DFT results

ClI2PbTl (#63) by r2SCAN+rVV10 -> hole effective mass along a 0.66 m_e, hole effective mass along [010] 0.67 m_e, effective hole mass along the crystallographic c axis 1.0 m_e
F6Te (#62) by r2SCAN+rVV10 -> hole effective mass along [010] 7.7 m_e, effective hole mass along the crystallographic c axis 17 m_e, hole effective mass along a 25 m_e
BiSnSbO6 (P-31c) by r2SCAN -> hole effective mass in the ab plane 0.79 m_e, effective hole mass along the crystallographic c axis 0.56 m_e
LaPo2Rb (#166) by r2SCAN+rVV10 -> hole effective mass in the ab plane 0.50 m_e, effective hole mass along the crystallographic c axis 2.3 m_e
C14H11N2NdO11 (#2) by r2SCAN+rVV10 -> effective mass of holes at 11° to the a-axis 4.5 m_e, effective mass of holes at an angle of 14° to [01−1] 22 m_e, effective mass of holes at an angle of 14° to [011] 31 m_e
Cl6DyPbTl (#163) by r2SCAN+rVV10 -> hole effective mass in the ab plane 1.1 m_e, effective hole mass along the crystallographic c axis 2.3 m_e
BaFe2Se3 (Pmc21) by r2SCAN+rVV10 -> hole effective mass along a 4.7 m_e, effective hole mass along the crystallographic c axis 6.3 m_e, hole effective mass along [010] 7.0 m_e
C21H17AsO (#4) by r2SCAN+rVV10 -> hole eff. mass (3° from c) 13 m_e, hole effective mass along [010] 43 m_e, hole effective mass at 3° from the a* axis 45 m_e